First-principles data

At the PBEsol level, LaCoPtSi2 in No. 119 shows a formation energy from the elements of -0.93 eV/atom.
According to PBE, GaAlN2 in No. 6 has a formation energy from the elements of -0.92 eV/atom.
According to PBE, PdAl2Sn2 in P-3m1 (remark: doubtful: it includes the strain energy of another functional's geometry) has a formation energy from the elements of -0.12 eV/atom.
According to PBE, YFe4Al8 in No. 139 has a formation energy from the elements of -0.43 eV/atom.
According to r2SCAN, Cs3AuTe in P63/mmc has a formation energy from the elements of -0.62 eV/atom.
At the PBEsol level, Si3GeO8 in No. 3 shows a formation energy from the elements of -2.48 eV/atom.
At the MACE-MPA-0 (machine-learned potential) level, GePb4 in No. 166 shows a formation energy from the elements of 0.29 eV/atom.
According to PBE+D3, HgPBr in Cm (remark: doubtful: it includes the strain energy of another functional's geometry) has a formation energy from the elements of -0.09 eV/atom.
At the PET-OMAD-S (machine-learned potential) level, ZrSi5Ge5C in Cm shows a formation energy from the elements of 0.05 eV/atom.
According to r2SCAN, W2PtSe2Te4 in No. 156 (remark: doubtful: it includes the strain energy of another functional's geometry) has a formation energy from the elements of -0.08 eV/atom.
According to PBE, Co2Pd3Si10 in No. 139 (remark: doubtful: it includes the strain energy of another functional's geometry) has a formation energy from the elements of -0.31 eV/atom.
At the LDA level, WVS2Te2 in P-6m2 (remark: doubtful: it includes the strain energy of another functional's geometry) shows a formation energy from the elements of -0.59 eV/atom.
At the r2SCAN level, RhCu in No. 187 shows a formation energy from the elements of 0.09 eV/atom.
According to r2SCAN, Sr2CrHfO6 in Fm-3m has a formation energy from the elements of -3.19 eV/atom.
At the PET-OMat-S (machine-learned potential) level, HgCdSSe in No. 25 shows a formation energy from the elements of -0.39 eV/atom.
According to PBEsol, InGa2P3 in No. 44 has a formation energy from the elements of -0.33 eV/atom.
According to PET-OMat-S (machine-learned potential), Cd2SbCl in P3m1 has a formation energy from the elements of -0.39 eV/atom.
At the PET-OMat-S (machine-learned potential) level, NaCd4P3 in No. 166 shows a formation energy from the elements of -0.16 eV/atom.
According to PBE, Pr3AlC in No. 221 has a formation energy from the elements of -0.29 eV/atom.
According to PET-MAD-S 1.6+D3(BJ) (machine-learned potential), InGaSe2 in No. 160 has a formation energy from the elements of -0.65 eV/atom.
At the r2SCAN level, Ca2ZrHfO6 in No. 225 shows a formation energy from the elements of -3.52 eV/atom.
According to PBE, Ni2InSb in P21 has a formation energy from the elements of -0.01 eV/atom.
According to PET-OMAD-S (machine-learned potential), HfV3Si4 in No. 6 has a formation energy from the elements of -0.55 eV/atom.
According to PBEsol, InBP2 in No. 115 has a formation energy from the elements of 0.05 eV/atom.
At the PBE level, TaVN2 in No. 123 (remark: not the ground state; doubtful: it includes the strain energy of another functional's geometry) shows a formation energy from the elements of -0.93 eV/atom.
At the LDA level, BaCaHf2O6 in No. 123 (remark: doubtful: it includes the strain energy of another functional's geometry) shows a formation energy from the elements of -3.78 eV/atom.
According to PET-MAD-S 1.6 (machine-learned potential), HfWSi4 in C2/m has a formation energy from the elements of -0.29 eV/atom.
According to PBEsol, Ir2Pd4Ge2Si in No. 6 (remark: doubtful: it includes the strain energy of another functional's geometry) has a formation energy from the elements of -0.44 eV/atom.
At the PET-OMat-S (machine-learned potential) level, PbSe in No. 139 (remark: doubtful: it includes the strain energy of another functional's geometry) shows a formation energy from the elements of -0.57 eV/atom. Experiment gives PbSe (Fm-3m) a formation enthalpy of -99.6 kJ/mol.
According to PBEsol, Sn2GeSi5 in No. 6 has a formation energy from the elements of 0.13 eV/atom.
According to LDA, HgZnSSe in No. 25 has a formation energy from the elements of -0.50 eV/atom.
At the PBEsol level, TiFe3N in No. 221 (remark: doubtful) shows a formation energy from the elements of -0.37 eV/atom.